tetragonal Cu4PbSrO4 [I-4m2, #119]
functional: DFT (PBEsol)
remark: doubtful: the cell and its end members may not have kept one structure
formation energy referenced to the I41/amd phases of SrCu2O2 and PbCu2O2: -11.08 meV per atom